{"formula": "FeRhNi₄", "sg": "Amm2, no. 38", "case": "+2% biaxial strain in the (001) plane", "xc": "GGA-PBEsol", "average volume per atom [Å3/atom]": 11.4}
{"formula": "BeSnPAs", "sg": "Cc, no. 9", "xc": "r2SCAN meta-GGA", "hole effective mass mh* harmonically averaged over directions [m₀]": 0.214, "G_Hill [GPa]": 50.77, "E_Hill [GPa]": 123.8, "Hill-averaged Poisson ratio": 0.219, "aggregate compressional wave velocity VP [km s⁻¹]": 5.527}